Computed values

According to r2SCAN+U+rVV10, VMoO5 (P1) has a depth of the other spin channel's band edge below the valence band maximum of 1.58 eV and an E_CBM(opposite spin) − E_CBM of 0.13 eV.
According to r2SCAN+rVV10, La4Sb2AsTe (#10) has a stiffness coefficient c11 of 107 GPa, a stiffness coefficient c12 of 32.3 GPa, a stiffness coefficient c13 of 46.9 GPa, a stiffness coefficient c22 of 107 GPa, a stiffness coefficient c23 of 47.2 GPa and a stiffness coefficient c33 of 92.4 GPa.
According to r2SCAN+U, LiCo8O16 (#1) has a mean net atomic charge of Li from Bader analysis of 0.92 e, a mean net atomic charge of Co from Bader analysis of 1.66 e and a mean net atomic charge of O from Bader analysis of -0.89 e.
According to r2SCAN+rVV10, C16H16FN3O4 (#2) has a formation enthalpy of -0.27 eV/atom.